Calculated properties

At the r²SCAN+D3(BJ) level, SnGe₇As₈Se₈ (P2) shows a Ge–neighbour distance averaged over the 4 closest atoms of 2.418 angstrom and a Sn–neighbour distance averaged over the 4 closest atoms of 2.570 angstrom. At the vdW-DF-C09 level, Au2Zn3 (R-3m) (on the lattice of Pd2Zn3) shows an electronic DOS in a window of about ±0.2 eV centered on the Fermi energy of 0.209 states/eV per atom. According to r²SCAN, Cd₂Zn₂S₃Se (P3m1) (remark: without LO-TO splitting) has a maximum zone-center phonon frequency (no LO-TO splitting) of 335 1/cm. According to r²SCAN+rVV10, CaB2GeO6 (R-3) has a heat of formation of -2.65 eV atom⁻¹.